Computed values

We ran r²SCAN+rVV10 on PtBi$_5$ [Cm] and found that its DOS at E$_F$ is 0.35 per eV per atom.

We ran DFT (r2SCAN) on Ir$_2$In$_9$ [P2$_1$/c] and found that its DOS at E$_F$ is 0.26 per eV per atom.

We ran r²SCAN+rVV10 on TaNb$_2$WTe$_8$ [Imm2] and found that its DOS at E$_F$ is 0.21 per eV per atom.

We ran DFT (r2SCAN) on CoHf$_6$N$_4$ [Cmcm] and found that its DOS at E$_F$ is 0.32 per eV per atom.

When CaCo$_4$As$_2$ [P4$_2$/mnm] is calculated with DFT (r2SCAN), the DOS at E$_F$ is 0.70 per eV per atom.

We ran DFT (r2SCAN) on Ba$_3$Mg$_7$In$_4$ [C2/m] and found that its DOS at E$_F$ is 0.53 per eV per atom.

We ran DFT (r2SCAN) on Mn$_2$AuS$_4$ [Fd$\bar{3}$m] and found that its DOS at E$_F$ is 0.43 per eV per atom.

When Ba4MgZn [P4/mmm] is calculated with DFT (r2SCAN), the DOS at E$_F$ is 0.95 per eV per atom.

We ran DFT (r2SCAN) on WNi$_3$Rh$_4$ [Pmma] and found that its DOS at E$_F$ is 1.03 per eV per atom.

We ran DFT (r2SCAN) on ScAu2Al2 [P4/nmm] and found that its DOS at E$_F$ is 0.46 per eV per atom.

When V6Cr5Si [Immm] is calculated with DFT (r2SCAN), the DOS at E$_F$ is 0.73 per eV per atom.

When ScPd$_5$Al$_4$ [P4/mmm] is calculated with DFT (r2SCAN), the DOS at E$_F$ is 0.43 per eV per atom.

When TiIrPd [Cmcm] is calculated with DFT (r2SCAN), the DOS at E$_F$ is 0.66 per eV per atom.

We ran DFT (r2SCAN) on Ca$_3$Ag$_9$In$_2$ [Immm] and found that its DOS at E$_F$ is 0.38 per eV per atom.

We ran DFT (r2SCAN) on MoRu$_5$ [Cm] and found that its DOS at E$_F$ is 0.81 per eV per atom.

When Th$_3$Ni$_5$ [P$\bar{6}$2m] is calculated with DFT (r2SCAN), the DOS at E$_F$ is 0.57 per eV per atom.